| compound | system | theory | remark | participation of the named motion in the band [%] |
|---|---|---|---|---|
| alpha-cristobalite SiO2 (101) surface carrying 4.9 × 10¹⁴ single silanols/cm² | band of the bend of CH bonded to two C and Zr (mixed with the rock of CH3 bonded to N; the 3rd highest in wavenumber of 6 such; 2 modes per cell) at the reacting site after the step O-SiMe3* + ZrCp(NMe2)3 → O-Zr(C5H5)(NMe2)2* + SiMe3(NMe2) (earlier: SiMe3(NMe2) binds at O-H and loses NMe2 as HNMe2), computational cell 1.6 nm² in area | r2SCAN+rVV10 | the product may have lower forms | 51 |